Crystal, Symmetry, System, Functional, Remark, DOS within ~0.4 eV of EF [states/eV per atom]
hcp Fe, P63/mmc, -, revPBE, doubtful, 1.336
Na4Au2CSe, Amm2, "P_Se defect, 1 in 4", PW91, doubtful, 0.152
LiTi3S6, P-3m1, "Hf substituting for Ti (site 2 of 2), 1 in 9", PBE, doubtful, 0.352
SrAg2, Imma, "neutral V_Ag defect, 24-atom cell", r2SCAN, "doubtful: the average over energy may be far from the value at the Fermi level itself, and can even change the other way", 0.372